Simulation summary

| compound | method | valence offset (film less substrate) [eV] | conduction offset (film less substrate) [eV] |
|---|---|---|---|
| SrCaGe (100)/IrF₃ (101̄1) heterojunction | r2SCAN+rVV10 with HSE06 band edges | 1.89 | -0.482 |
| P-43n Ag3PO4(100) on Fd-3m Si(100) | r2SCAN+rVV10 with HSE06 band edges | -1.25 | -0.596 |
| Pbcm PbO(100) on P-3m1 CaMg2N2(0001) | r2SCAN+rVV10 with HSE06 band edges | -1.81 | -2.22 |
| PbSe (110)/LaLuO₃ (001) heterojunction | r2SCAN+rVV10 with HSE06 band edges | 2.01 | -4.24 |
| BeS (110)/Na₃As (101̄1) heterojunction, lattice match 3 | r2SCAN+rVV10 with HSE06 band edges | -2.73 | 0.630 |
| I4/mcm Ba3SiO5(112) on Pm-3m LaAlO3(110) | r2SCAN+rVV10 with HSE06 band edges | 1.59 | 1.66 |
| Al₅C₃N (0001)/SrBiO₃ (011) heterojunction | r2SCAN+rVV10 with HSE06 band edges | -0.149 | 1.06 |
| R-3m B6As(10-11) on F-43m NbRuSb(110) | r2SCAN+rVV10 with HSE06 band edges | -1.13 | 1.27 |
| BiSe₂ (100)/SrHCl (001) heterojunction | r2SCAN+rVV10 with HSE06 band edges | 0.739 | -3.36 |
| t-ZrO₂ (100)/Te₂O₅ (001) heterojunction | r2SCAN+rVV10 with HSE06 band edges | 0.566 | 2.92 |
| I4/mmm La2O2Te(102) on F-43m GaAs(100), fit 4 | r2SCAN+rVV10 with HSE06 band edges | -0.603 | 0.708 |
| Ge (111)/Y₂SiO₅ (101̄) heterojunction | r2SCAN+rVV10 with HSE06 band edges | 3.47 | -2.42 |
| Ia-3 Y2O3(110) on P-3m1 CaMg2Sb2(10-11) | r2SCAN+rVV10 with HSE06 band edges | -4.12 | 0.385 |
| MgO (100)/CdTe (110) heterojunction, lattice match 2 | r2SCAN+rVV10 with HSE06 band edges | -1.13 | 4.28 |
| F-43m ZnSe(110) on F-43m LiZnP(110) | r2SCAN+rVV10 with HSE06 band edges | -0.911 | -0.422 |
| RbLaO₂ (0001)/SnO₂ (100) heterojunction, lattice match 2 | r2SCAN+rVV10 with HSE06 band edges | 2.83 | 4.73 |